{"compound": "Ti3Si4C7", "space_group": "R3m", "system": "at 4.5 GPa", "method": "PBEsol", "lowest photon energy hν with α ≥ 10 μm⁻¹ [eV]": 1.241, "reflectance at 589 nm [%]": 36.72, "refractive index at a wavelength of 589 nm": 3.858, "optical constant k at λ = 589 nm": 0.886, "refractive index at a wavelength of 193 nm": 2.455, "optical constant k at λ = 193 nm": 1.943}
{"compound": "NbF4", "space_group": "No. 139", "system": "+3% biaxial strain in (001), no Poisson relaxation", "method": "r2SCAN+D3(BJ)", "remark": "doubtful: the average over energy may be far from the value at the Fermi level itself, and can even change the other way", "average DOS within approximately ±0.2 eV of the Fermi level [states/eV per atom]": 0.359}
{"compound": "MgNi2", "space_group": "No. 227", "method": "MACE-MPA-0 (machine-learned potential)", "bulk elastic modulus [GPa]": 122}
{"compound": "FeCo3Ni3", "space_group": "No. 107", "method": "PBEsol", "average DOS within approximately ±0.2 eV of the Fermi level [states/eV per atom]": 0.921, "spin polarisation near the Fermi level [%]": -61.14, "largest local spin magnetic moment μ_spin [Bohr magnetons]": 2.437}
{"compound": "LuNiZn4", "space_group": "No. 216", "method": "PBEsol+DMFT", "largest paramagnetic-state d-shell local moment at long times [Bohr magnetons]": 0.107, "largest instantaneous d-electron local moment [Bohr magnetons]": 0.965, "effective mass enhancement": 1.159}
{"compound": "SrPdBi2O6", "space_group": "No. 146", "method": "MACE-MPA-0 (machine-learned potential)", "remark": "doubtful: the cell is unstable against strain in DFT", "bulk elastic modulus [GPa]": 93}
{"compound": "Co6PtNi", "space_group": "No. 25", "method": "PBEsol+DMFT", "largest paramagnetic-state d-shell local moment at long times [Bohr magnetons]": 0.978, "largest instantaneous d-electron local moment [Bohr magnetons]": 1.686, "effective mass enhancement": 2.378}
{"compound": "La2Au4AgSn3", "space_group": "No. 115", "method": "PET-OMat-S (machine-learned potential)", "lowest zone-centre optic mode frequency (negative when imaginary) [cm^-1]": -29.59}
{"compound": "ordered Na0.5Li0.5NbTe2", "space_group": "No. 164", "method": "HSE06", "calculated band gap [eV]": 0.84}
{"compound": "Nb2Mo5", "space_group": "C2/m", "system": "-1.5% biaxial strain in the (001) plane", "method": "r2SCAN", "a-axis lattice constant [Å]": 9.954, "b-axis lattice constant [Å]": 3.142, "unit-cell edge length c [Å]": 7.215, "crystallographic density Dx [g/cm^3]": 9.899, "average nearest-neighbor distance [Å]": 2.713, "shortest Mo–neighbor distance in the first coordination shell [Å]": 2.682}
{"compound": "CoInAl2", "space_group": "No. 63", "method": "MACE-MPA-0 (machine-learned potential)", "remark": "doubtful: it relaxed to a cell whose proportions differ from the given one's by over 8%", "lowest zone-centre optic mode frequency (negative when imaginary) [cm^-1]": 79.66}
{"compound": "TaCoTe2", "space_group": "No. 14", "system": "at 4.5 GPa", "method": "rev-vdW-DF2", "calculated band gap [eV]": 0.00}
{"compound": "GeSi4C2", "space_group": "No. 160", "method": "PET-OMAD-S (machine-learned potential)", "remark": "without LO-TO splitting", "highest optical phonon frequency at Γ [cm^-1]": 761}
{"compound": "InGaTi5Sb7", "space_group": "R3m", "method": "r2SCAN", "average volume per atom [Å³/atom]": 26.2}
{"compound": "CsCl-type ZnZr", "method": "TPSS", "remark": "doubtful: it includes the strain energy of another functional's geometry", "ΔEf [eV/atom]": -0.30}
{"compound": "Sc4In3N7", "space_group": "No. 139", "system": "at 12 GPa", "method": "r2SCAN", "lowest photon energy hν with α ≥ 10 μm⁻¹ [eV]": 3.117, "reflectance at 589 nm [%]": 26.66, "refractive index at a wavelength of 589 nm": 3.115, "refractive index at a wavelength of 193 nm": 2.341, "optical constant k at λ = 193 nm": 1.685}
{"compound": "In2AlPAs2", "space_group": "No. 44", "method": "PBEsol", "calculated lowest direct band-gap energy E_dir [eV]": 0.502}
{"compound": "Zn2MnPN4", "space_group": "No. 38", "method": "LDA", "remark": "doubtful: it includes the strain energy of another functional's geometry", "ΔEf [eV/atom]": -0.54}
{"compound": "TiPbC2", "space_group": "No. 156", "system": "keeping the GePbC2 lattice", "method": "r2SCAN+rVV10", "average nearest-neighbor distance [Å]": 1.991, "Ti-site bond distance averaged over the first neighbor shell [Å]": 1.998}
{"compound": "InBiSe2", "space_group": "No. 160", "method": "HSE06", "calculated band gap [eV]": 0.62}
{"compound": "FeSn2TaO8", "space_group": "Immm", "method": "r2SCAN", "remark": "not the ground state; doubtful", "electron effective mass [m0]": 4.31}
{"compound": "HfZrTiPtS8", "space_group": "No. 10", "method": "rev-vdW-DF2", "remark": "doubtful: the gap is so narrow that the bands may be inverted", "hole eff. mass (directional harmonic avg.) [m0]": 0.366}
{"compound": "Ca4H6BrCl", "space_group": "No. 12", "system": "uniaxial strain ε = +3% along [010]", "method": "AM05", "electron effective mass [m0]": 0.69}
{"compound": "ordered Mg0.25Cd0.5Zn0.25Se", "space_group": "No. 111", "method": "GAM", "single-crystal elastic constant C13 [GPa]": 33.59, "single-crystal elastic constant C33 [GPa]": 55.60, "single-crystal elastic constant C44 [GPa]": 24.64, "VRH Poisson's ratio": 0.309, "longitudinal wave speed cL in a polycrystal [km s⁻¹]": 3.774, "polycrystalline shear wave velocity [km s⁻¹]": 1.983}
{"compound": "H4MnAs3NS6", "space_group": "No. 146", "system": "+2.25% isotropic strain within the (0001) plane", "method": "HSE06", "largest local spin magnetic moment μ_spin [Bohr magnetons]": 4.569, "E_strained − E_unstrained [meV/atom]": 3.346, "mean in-plane stress (negative in compression) [GPa]": 1.193}
{"compound": "Ag2CdGeTe3Se", "space_group": "No. 8", "method": "MACE-MPA-0 (machine-learned potential)", "bulk elastic modulus [GPa]": 35}
{"compound": "PbSe2", "space_group": "No. 60", "method": "HSE06", "calculated band gap [eV]": 0.65}
{"compound": "CrRhAu", "space_group": "P4/nmm", "method": "rMS-RPBEl", "remark": "not the ground state; doubtful", "average DOS within approximately ±0.2 eV of the Fermi level [states/eV per atom]": 0.969}
{"compound": "InBN2", "space_group": "No. 160", "method": "PBEsol", "average volume per atom [Å³/atom]": 10.4}
{"compound": "ordered BaYO2I0.5Br0.5", "space_group": "No. 99", "method": "PBEsol", "electron effective mass [m0]": 0.55}
{"compound": "BiSbP2Te6", "space_group": "No. 8", "system": "-4.5% isotropic strain within the (100) plane", "method": "PBEsol+D3(BJ)", "average DOS within approximately ±0.2 eV of the Fermi level [states/eV per atom]": 0.059}
{"compound": "AlAsS4", "space_group": "No. 82", "method": "HSE06", "calculated lowest direct band-gap energy E_dir [eV]": 3.098, "polycrystalline shear modulus in the Voigt-Reuss-Hill approximation [GPa]": 14.35, "VRH Young's modulus [GPa]": 35.04, "single-crystal elastic constant C11 [GPa]": 39.43, "single-crystal elastic constant C12 [GPa]": 0.34, "single-crystal elastic constant C13 [GPa]": 20.06}